Calculated properties

Ag₄TeCl₂ (space group #9)
functional: r²SCAN+rVV10
number of 4d electrons per silver atom in filled states: 9.9
centroid of the occupied Ag 4d PDOS (E_VBM = 0): -3.49 eV
number of 5s electrons per tellurium atom in filled states: 1.8
centroid of the occupied Te 5s PDOS (E_VBM = 0): -11.15 eV
number of 5p electrons per tellurium atom in filled states: 4.6
centroid of the occupied Te 5p PDOS (E_VBM = 0): -2.50 eV